crystal, space group, case, method, result
LiBe2GaSe4, Pc, -, r2SCAN+rVV10, shear modulus G 34 GPa; Young's modulus (Y) 86 GPa
Li2AuSn, F-43m, "wavelength: 633, thickness: 10", "PBEsol, for the best-conducting or the mean polarisation", lowest plasmon excitation energy (polarization-averaged or polarized along the best-conducting direction) 2.12 eV